Relaxed structures from a DFT study of the gas-phase ligand exchange Al(CH3)2Cl + SnCl4 → Al(CH3)Cl2 + Sn(CH3)Cl3

They can include metastable forms and fragments. Learned potentials proposed many of the starting structures.

The products' complex (1 Al, 2 C, 5 Cl, 6 H and 1 Sn atoms, singlet), relaxed in ωB97X-D3(BJ):
15
pbc="F F F"
Al -1.478 0.035 -0.322
C 1.996 1.427 1.155
H 1.852 1.23 2.224
H 1.156 2.018 0.766
H 2.955 1.927 0.961
C -3.021 -0.926 -0.959
H -2.892 -2.015 -0.849
H -3.217 -0.708 -2.022
H -3.922 -0.637 -0.392
Cl -1.292 2.129 -0.587
Sn 2.026 -0.407 0.147
Cl -0.626 -0.53 1.583
Cl 3.806 -0.374 -1.328
Cl 2.291 -2.419 1.189
Cl 0.366 -0.75 -1.566

The reactants' complex (1 Al, 2 C, 5 Cl, 6 H and 1 Sn atoms, singlet), relaxed in ωB97X-D3(BJ):
15
pbc="F F F"
Al -0.36 0.508 -0.579
C 0.97 1.894 -0.332
H 1.593 1.706 0.557
H 0.495 2.881 -0.197
H 1.642 1.973 -1.203
C -1.617 0.256 -2.031
H -2.172 -0.69 -1.931
H -1.108 0.246 -3.01
H -2.358 1.073 -2.06
Cl -1.297 -0.024 1.392
Sn 0.603 -1.773 1.934
Cl 1.548 -0.123 3.197
Cl 2.292 -3.349 1.991
Cl -1.11 -3.059 2.722
Cl 0.879 -1.52 -0.448
